evGW0@r²SCAN gives In2GaP2Sb [#119] a calculated VBM–CBM gap of 0.85 eV.